Simulation summary

Crystal, Space group, Functional, Result, lab value
KCu₂Se₂ (potassium copper selenide), I4/mmm, DFT (r2SCAN), density 5.02 g/cm³; energy above competing phases -23 meV/atom; cohesive energy 3.39 eV/atom; states at Fermi level 0.52 per eV per atom, -
Mo₇Sb₈Se₁₄, P3, DFT (r2SCAN), density 5.53 g/cm³; energy above competing phases 38 meV/atom; cohesive energy 3.79 eV/atom, -
Bi₂Mg₄O₉ (bismuth magnesium oxide), P3̄c1, r2SCAN+rVV10, density 6.41 g/cm³; energy above competing phases -8 meV/atom; cohesive energy 4.63 eV/atom, -
MnCo5Ga2, R-3m, DFT (r2SCAN), density 8.81 g/cm³; energy above competing phases -26 meV/atom; cohesive energy 4.24 eV/atom; states at Fermi level 0.33 per eV per atom, -
Sc₂GeTe₄, C2/m, DFT (r2SCAN), density 5.31 g/cm³; energy above competing phases 53 meV/atom; cohesive energy 4.00 eV/atom, -
ZrGeTe4, Cmc21, rev-vdW-DF2, density 6.30 g/cm³; energy above competing phases -5 meV/atom, -
Bi₃InS₆ (bismuth indium sulfide), P2₁/m, r2SCAN+rVV10, density 6.12 g/cm³; cohesive energy 3.37 eV/atom, -
intermetallic Sc₂Mg₃Co, P4/mmm, DFT (r2SCAN), density 2.99 g/cm³; energy above competing phases 1 meV/atom; cohesive energy 3.14 eV/atom; states at Fermi level 0.24 per eV per atom, -
CsSmGeS4, P212121, DFT (r2SCAN), density 4.01 g/cm³; energy above competing phases -37 meV/atom, "density = 4.12 g/cm³ (orthorhombic, calculated from X-ray cell)"
MoFe₂B₄ (molybdenum iron boride), Immm, DFT (r2SCAN), density 7.11 g/cm³; energy above competing phases 30 meV/atom; cohesive energy 5.99 eV/atom; states at Fermi level 0.31 per eV per atom, -
ordered InSb₀.₂₅As₀.₇₅, P4̄3m, r2SCAN+rVV10, density 5.63 g/cm³; energy above competing phases 18 meV/atom; cohesive energy 3.12 eV/atom; states at Fermi level 0.00 per eV per atom, -
Sr₂₃SnNb₄O₃₂ (strontium tin niobium oxide), Cm, DFT (r2SCAN), density 4.81 g/cm³; energy above competing phases 103 meV/atom; cohesive energy 5.59 eV/atom, -
LaBi, Fm-3m, r2SCAN+rVV10, density 7.94 g/cm³; energy above competing phases -249 meV/atom; cohesive energy 4.69 eV/atom; states at Fermi level 0.08 per eV per atom, -
Cu₁₆ScIn₇O₃₂ (copper scandium indium oxide), C2, r2SCAN+U, density 6.86 g/cm³; energy above competing phases 32 meV/atom, -
intermetallic Ca₂PdIn₈, P4/mmm, BEEF-vdW, density 6.36 g/cm³; energy above competing phases 0 meV/atom; states at Fermi level 0.45 per eV per atom, -
SrZnO₂ (strontium zinc oxide), Pnma, r2SCAN+rVV10, density 5.65 g/cm³; energy above competing phases -14 meV/atom; cohesive energy 4.69 eV/atom, -
Cd₁₅PdO₈Te₈, C2, DFT (r2SCAN), density 6.50 g/cm³; energy above competing phases 176 meV/atom; cohesive energy 2.63 eV/atom, -
Sr3CuAg2, Cmcm, r2SCAN+rVV10, density 5.01 g/cm³; energy above competing phases 23 meV/atom; cohesive energy 2.89 eV/atom; states at Fermi level 0.60 per eV per atom, -
ordered CdGe₀.₅Si₀.₅As₂, I4̄, r2SCAN+rVV10, density 5.34 g/cm³; energy above competing phases 0 meV/atom; cohesive energy 3.13 eV/atom, -
MgHg₂Se₃ (magnesium mercury selenide), Imm2, r2SCAN+rVV10, density 6.56 g/cm³; energy above competing phases 36 meV/atom; cohesive energy 2.52 eV/atom, -
ScInSe2, R-3m, DFT (r2SCAN), density 5.17 g/cm³; energy above competing phases 39 meV/atom; cohesive energy 4.23 eV/atom, -
Pr₂C₂Te, C2/c, hybrid DFT (HSE06), density 6.29 g/cm³; energy above competing phases -54 meV/atom, -
Tl₂SiSe₃, P1̄, r2SCAN+rVV10, density 6.53 g/cm³; energy above competing phases -7 meV/atom; cohesive energy 3.49 eV/atom, "density = 6.49 g/cm³ (triclinic, X-ray density)"
pyrite-type Ir₃Te₈, R3̄, DFT-PBEsol, density 10.08 g/cm³; energy above competing phases -18 meV/atom; states at Fermi level 0.33 per eV per atom, -